A substitutional magnesium impurity at the boron site in zincblende BN (charge +1, spin 1, about C3v symmetry, nucleus: N with 4 B at 1.55 to 1.57 Å, 2.37 Å from the atom with the most spin, mean of 3 alike) was studied in HSE06 hybrid DFT (remark: probably depends on the cell's size), where its ¹⁴N isotropic hyperfine coupling constant equals 1.51 MHz, its ¹⁴N anisotropic hyperfine constant b (A∥ = a + 2b) equals 1.50 MHz, its ¹⁴N nuclear quadrupole coupling constant equals 0.40 MHz, its η$_Q$ equals 0.54, its net unpaired spin inside the atomic Voronoi polyhedron equals 0.047 electrons and its site-projected net spin of s character (PAW sphere) equals 0.002 electrons.